First-principles data

[ωB97M-V//ωB97X-D3(BJ)] the gas-phase dissociative electron attachment e⁻ + RuOF4 → RuF4 + O⁻ (remark: not checked against measurements; unsure, as CCSD(T) disagrees): thermochemical threshold energy at 0 K = 1.74 eV